Computed values

| Formula | Symmetry | Case | Theory | Remark | Result |
|---|---|---|---|---|---|
| α-cristobalite SiO2(101) slab with single (Q3) silanols at a coverage of 4.9 nm⁻² | - | Al atom (in C4H9AlO; bonded to O and C, and to 2 O of the surface) of the adsorbed product of the step O-AlMe(OiPr)* + H → O-Al(OiPr)(CH2)* + H2 (earlier: AlMe2(OiPr) monomer binds at O-H and loses Me as CH4), adsorbate coverage of 0.61 per nm² | r²SCAN ΔSCF on r²SCAN+rVV10 geometries | not checked against measurements; the product may have lower forms | core-level Al 2p3/2 binding-energy shift (relative to Al bonded to O and 2 C in gaseous AlMe2(OiPr)) 0.15 eV; initial-state part of the Al 2p3/2 shift (relative to Al bonded to O and 2 C in gaseous AlMe2(OiPr)) 0.70 eV; final-state (screening) part of the Al 2p3/2 shift (relative to Al bonded to O and 2 C in gaseous AlMe2(OiPr)) -0.55 eV |
| WO2F(ads) on W(110) | - | - | RPBE//rev-vdW-DF2 | the same calculation in rev-vdW-DF2 missed its lab check on binding energies | harmonic free energy of adsorption at 10 Pa (200 °C) -2.44 eV; harmonic free energy of adsorption at 10 Pa (300 °C) -2.14 eV; harmonic free energy of adsorption at 10 Pa (400 °C) -1.85 eV |
| 4H-SiC (P63mc) with As on 1.56% of the Si sites (7.6×10²⁰ cm⁻³) | - | periodic array of neutral dopants, site beside 4 C (quasi-cubic), at the undoped r2SCAN lattice, site symmetry 3m, no spin-orbit coupling | TASK on r²SCAN geometries | the same calculation in HSE06 missed its lab check; another form is close in energy, and other methods may prefer it | optical effective mass (undoped host with as many electrons in rigid bands) 0.407 m_e; unscreened plasma energy (undoped host with as many electrons in rigid bands) 1.60 eV |
| gas-phase dissociative ionization e⁻ + Ir(EtCp)(cod) → Ir(cod) + EtCp⁺ + 2 e⁻ | - | cod: 1,5-cyclooctadiene | ωB97M-V//ωB97X-D3(BJ) | not checked against measurements; a ground state's spin is unsure | thermochemical threshold energy at 0 K 13.04 eV |
| the gas-phase reaction HfF2Cl2 → HfFCl2 + F | - | - | a collision-limit estimate on ωB97M(2)//PBE0-D3(BJ) | not checked against measurements | log10 of an upper bound on the high-pressure rate constant in s⁻¹ (200 °C) -55.2; log10 of an upper bound on the high-pressure rate constant in s⁻¹ (300 °C) -42.6; log10 of an upper bound on the high-pressure rate constant in s⁻¹ (400 °C) -33.8 |
| Rh | Fm-3m, #225 | free-standing [100] NW (diameter 0.83 nm), 15-atom repeat unit | DFT (r2SCAN) | not checked against measurements; magnetic here, unlike the bulk, perhaps spuriously | excess energy over the bulk crystal (0 K) 1.181 eV/atom; excess energy per nominal surface area (0 K) 2.86 J/m² |
| glassy InGaZnO4 | - | O atom (bonded to 2 Ga and 1 Zn; 3.82 Å from the defect) at interstitial H (charge -1; as H on metal; nearest metals Ga at 1.8 Å, In at 2.0 Å, Ga at 2.9 Å, In at 2.9 Å and In at 3.0 Å) | HSE06 on r²SCAN geometries | such values missed their lab check; a learned potential made the glass; usually not the lowest form at this charge | quadrupole coupling C_Q of ¹⁷O 4.74 MHz |
| cubic BAs | F-43m | P on B's site, in the growth that favours it most, with chemical potentials relative to the elements of -0.82 eV for P and -0.24 eV for B | r²SCAN with HSE06 band edges | not checked against measurements | formation energy with Fermi level at valence band top (charge +2) 2.13 eV; formation energy with Fermi level at valence band top (charge +1) 3.03 eV; formation energy with Fermi level at valence band top (charge 0) 4.40 eV; formation energy with Fermi level in mid gap 3.95 eV |
| In-Ga-Zn oxide (amorphous, 2:3:1 metal atomic ratio) | - | Ga atom (bonded to 4 O; to 5 O without the defect; 2.26 Å from the defect) at an O vacancy (charge +2; the missing O was bonded to 1 In and 2 Ga; nearest metals In at 2.2 Å, Ga at 2.2 Å, Ga at 2.3 Å, In at 3.4 Å and Zn at 3.4 Å) | DFT (r2SCAN) | such values missed their lab check; a learned potential made the glass | quadrupole coupling C_Q of ⁷¹Ga 17.4 MHz; field-gradient asymmetry η 0.76 |
| β-Si3N4(0001) with 6.0 OH and 6.0 NH per nm² | - | reaction Ru(tmm)(CO)3 → Ru(tmm)(CO)2* + CO (Ru(tmm)(CO)3 = tricarbonyl(trimethylenemethane)ruthenium) at a full inhibitor layer of (dimethylamino)trimethylsilane (bound by SiMe3(NMe2) + H* → SiC3H9* + C2H7N; 2.0 per nm²), 1.50 nm² cell, gas at 10 Pa | transition-state theory on optB88-vdW//r²SCAN+rVV10 | not checked against measurements; a higher saddle may lie on the way; an unconfirmed saddle; the slab has a lower form; with estimated vibrations | log10 of the net rate per site in s⁻¹, ignoring competing reactions (150 °C) -29.3; log10 of the net rate per site in s⁻¹, ignoring competing reactions (250 °C) -23.7; log10 of the net rate per site in s⁻¹, ignoring competing reactions (350 °C) -19.9 |
| TiBr4/C54-TiSi2(111) (Si termination, Cl precoverage 10.3 nm⁻²) | - | 1.36 nm² of surface per periodic cell | rev-vdW-DF2 | this method missed its lab check on clean surfaces; the surface itself rearranges; the layer rearranges into a lower form than its reference; it may split as it lands; the layer has a lower arrangement that the search missed; may include a further rebuilding of the surface | adsorption energy (negative if bound) -0.40 eV |
| AlN (0001) face with adsorbed fluorine (F/top-layer Al atomic ratio = 0.75) | - | Cl atom (bonded to Hf, and to Al of the surface; one of 2 alike) of intact adsorbed HfCl4, adsorbate coverage of 1.00 per nm² | r²SCAN on r²SCAN+rVV10 geometries | the slab has an unscreened polarization field; a bond of the surface opens | Bader charge of Cl (ground state) -0.70 e; Bader charge of Cl (with the core hole, counting its charge) 0.02 e; adsorbate's gain of Bader electrons with the core hole (which overstates the charge transfer) 0.15 |
| cleavage of the VI–I bond in gas-phase VI2 | - | - | r²SCAN-D4//ωB97X-D3(BJ) | not checked against measurements | bond dissociation energy at 0 K 3.33 eV |
| NH2 adsorbed on the Si-terminated Mo3Si(110) surface | - | - | RPBE//rev-vdW-DF2 | the same calculation in rev-vdW-DF2 missed its lab check | formation energy (against NH3(g) and H2(g)) -0.39 eV |
| Cu | Fm-3m | free-standing 1.24 nm thick (111) film, 6 atomic layers, 300 K, current along [10-1] | PBEsol on rescaled r²SCAN geometries | not checked against measurements | ballistic conductance per width (Fermi level shifted by -0.2 eV) 18.9 G₀/nm; ballistic conductance per width (Fermi level shifted by -0.1 eV) 19.1 G₀/nm; ballistic conductance per width (Fermi level shifted by +0.1 eV) 19.8 G₀/nm; ballistic conductance per width (Fermi level shifted by +0.2 eV) 20.1 G₀/nm |
| gas-phase insertion Pt(CH3)2(cod) + SiCl2 → Pt(SiCl2CH3)(CH3)(cod) | - | cod: 1,5-cyclooctadiene | transition-state theory with Eckart tunneling on PBE0-D3(BJ)//ωB97X-D3(BJ) | the same calculation in ωB97M-V missed its lab check on rates; overstated, as the saddle lies below the reactants; may be far slower at low pressure | log10 of the rate constant in cm³ molecule⁻¹ s⁻¹ (100 °C, high-pressure limit) -9.6; log10 of the rate constant in cm³ molecule⁻¹ s⁻¹ (200 °C, high-pressure limit) -9.6; log10 of the rate constant in cm³ molecule⁻¹ s⁻¹ (300 °C, high-pressure limit) -10.2; log10 of the rate constant in cm³ molecule⁻¹ s⁻¹ (400 °C, high-pressure limit) -10.9 |
| Mo | Im-3m, #229 | vacancy-mediated Si diffusion on the Mo sublattice, path: the lowest for long-range travel | RPBE | - | migration barrier 1.25 eV |
| gas-phase dissociative ionization e⁻ + Mg(thd) → Mg + thd⁺ (rearranged) + 2 e⁻ | - | thd: 2,2,6,6-tetramethyl-3,5-heptanedionato | B2GP-PLYP-D3(BJ)//ωB97X-D3(BJ) | not checked against measurements | thermochemical threshold energy at 0 K 9.51 eV |
| normal Si-Si bond close to the Si(001)/SiO2 interface in model 3 | - | 1.6 Å into the Si from interface 1, total charge 0, reaction: Si-Si + HF → Si-F + H-Si | r²SCAN+rVV10 | one path at one site in one model; an end point may not be fully relaxed; not checked against measurements | forward barrier 1.78 eV; reverse barrier 2.02 eV; reaction energy (final less initial state) -0.24 eV |
| In-Ga-Zn oxide (amorphous, 1:3:6 metal atomic ratio) | - | Zn atom (bonded to 4 O and 1 H; to 4 O without the defect; 1.75 Å from the defect) at an O vacancy holding one H (charge -1; as H on metal; the missing O was bonded to 1 Ga and 3 Zn; nearest metals Zn at 1.4 Å, Zn at 1.4 Å, Zn at 1.6 Å, Zn at 3.4 Å and Zn at 3.4 Å) | DFT (r2SCAN) | such values missed their lab check; a learned potential made the glass; metals trap two of the electrons, and in HSE06 such forms are almost never as stable as charge +1 | quadrupole coupling C_Q of ⁶⁷Zn 9.2 MHz; field-gradient asymmetry η 0.64 |
| reaction Sc(CH3CH(CH2)CH3)Br2* → Sc(CH3C(CH2)CH3)Br2* + H* on Al/Sc-terminated Al3Sc(111) | - | - | RPBE//rev-vdW-DF2 | the barrier may be too low, as DFT didn't follow the whole path | activation barrier from the adsorbed reactant 0.70 eV |
| polar o-HfO2 with 6.25% of the cations replaced by Ti | - | (001) film, -3% biaxial strain, Hf30Ti2O64 SQS cell, homogeneous polarization switching via Pbcm with O crossing the cation planes | DFT (r2SCAN) | the same calculation in r2SCAN+rVV10 missed its lab check; real films switch at far lower fields | intrinsic coercive field from the path's steepest slope (forward) 18.6 MV/cm; intrinsic coercive field from the path's steepest slope (backward) 18.5 MV/cm |
| an O vacancy in amorphous In-Ga-Zn oxide (In:Ga:Zn = 1:2:1) | - | 171-atom sample no. 8, Fermi level at the conduction band minimum, against ½O2 | hybrid DFT (HSE06) | a learned potential made the glass; not checked against measurements; corrected for the glass's own relaxation | formation energy at the most stable site (charge +2) 2.79 eV |
| the reaction CH3CHNCH3* → CH3CNCH3* + H* on Si-terminated MnP-type RhSi(011) (axes b < a < c) | - | - | harmonic transition-state theory on optB88-vdW//rev-vdW-DF2 | the same calculation in rev-vdW-DF2 missed its lab check on barriers | log10 of the forward rate constant in s⁻¹ (200 °C) 4.7; log10 of the forward rate constant in s⁻¹ (300 °C) 6.0; log10 of the forward rate constant in s⁻¹ (400 °C) 6.9; log10 of the backward rate constant in s⁻¹ (300 °C, per site at unit coverages) 5.7; log10 of the reaction probability per collision from the gas (300 °C) 0.0 |
| isolated neutral Fe–Kr diatomic system | - | in the lowest electronic state located | scalar-relativistic r²SCAN | - | highest occupied orbital energy (0.6 Å apart) -5.91 eV; highest occupied orbital energy (0.7 Å apart) -5.19 eV; highest occupied orbital energy (0.8 Å apart) -5.68 eV; highest occupied orbital energy (0.9 Å apart) -5.72 eV; highest occupied orbital energy (1 Å apart) -4.85 eV; highest occupied orbital energy (1.1 Å apart) -4.98 eV |
| wurtzite GaN | P6_3mc, #186 | interstitial N, charge 0, Cs symmetry, local vibrational mode: the 2nd highest of 4, mostly of atoms other than the defect's N | RPBE at r²SCAN's lattice | - | harmonic wavenumber 777 cm-1 |
| thermal ALD of Ru on Ru(0001) from Ru(EtCp)2, then H2O | - | doses: 10 Pa for 2 s then 100 Pa for 10 s, with 5 s purges | a mean-field microkinetic model on rev-vdW-DF2 (worse than guessing on published processes) | this model missed its lab check; the model has no sink for the precursor's carbon, so any that stays limits growth; rests on which adsorbates are assumed to crowd each other; the precursor may go on decomposing, so the real window may end far lower; the film may be impure | lowest temperature of the ALD window (scanned from 50 to 400 °C) 325 °C |
| SiH3Cl* on mixed Ru/Si-terminated RuSi(110) (CsCl structure) | - | - | detailed balance with unit sticking on r²SCAN+rVV10//rev-vdW-DF2 | the same calculation in rev-vdW-DF2 missed its lab check on binding energies; some starts fell apart, so it may be short-lived | log10 of the desorption rate constant in s⁻¹ (200 °C) -3.4; log10 of the desorption rate constant in s⁻¹ (300 °C) 0.0; log10 of the desorption rate constant in s⁻¹ (400 °C) 2.4 |
| zinc-blende GaAs | F-43m | Si on Ga's site next to a vacancy of Ga, charge -2, atom: As with 1 Si at 2.36 Å and 2 Ga at 2.46 Å, 2.3 Å from the defect | r²SCAN ΔSCF | such values missed their lab check; one k-point can split like atoms by about 0.3 eV | core-level As 3d binding-energy shift (relative to the perfect crystal) -0.71 eV; initial-state part of the As 3d shift (relative to the perfect crystal) -0.73 eV; final-state (screening) part of the As 3d shift (relative to the perfect crystal) 0.02 eV |
| B1 MgO | - | interstitial Li atom, lowest-energy structure on the migration pathway | hybrid DFT (HSE06) | not checked against measurements | relaxation volume (charge +1, Fermi level at the valence band top) 8.6 Å³; relaxation volume (charge +1, Fermi level at the conduction band bottom) 18.9 Å³ |
| bare Ir(111) | - | C atom (bonded to 3 H and C; C-C 1.50 Å) of intact adsorbed acetylacetone (enol), coverage 0.98 per nm² | r²SCAN ΔSCF on r²SCAN+rVV10 geometries | its lab check passed, but had no case like this | core-level C 1s binding energy (from the Fermi level, calibrated to one measured line) 284.35 eV |
| the gas-phase ligand exchange TiF4 + AlH3 → TiHF3 + AlH2F | - | - | ωB97M-V//ωB97X-D3(BJ) | - | Eckart tunneling factor at the highest transition state (100 °C) 1; Eckart tunneling factor at the highest transition state (200 °C) 1; Eckart tunneling factor at the highest transition state (300 °C) 1; Eckart tunneling factor at the highest transition state (400 °C) 1 |